First-principles data

anatase-phase TiO₂ in which hafnium replaces 1 of the titanium atoms in 8 formula units, fully optimized at 0 GPa, space group P4̄2m, anatase prototype axes, a ≤ b; PBEsol on r2SCAN+rVV10 geometries (remark: this method missed its lab check); optical relative permittivity parallel to a 6.50; bb component of the electronic dielectric tensor 6.50; optical permittivity ε_∞ along c 5.91